Q: What does HSE06 hybrid DFT give for Zr4Ga2BC (P2/m) (remark: doubtful: it includes the strain energy of another functional's geometry)?
A: The excess enthalpy over a mechanical mixture of R-3m Zr2GaC and R-3m Zr2GaB is -2.575 meV per atom.